DFT results

We ran ωB97M-V//ωB97X-D3(BJ) on the dissociative attachment process e + WCl2(OH) → Cl⁻ + WCl(OH) in the gas phase (remark: not checked against measurements; a ground state's spin is unsure) and found that its thermochemical threshold energy at 0 K is 0.53 eV.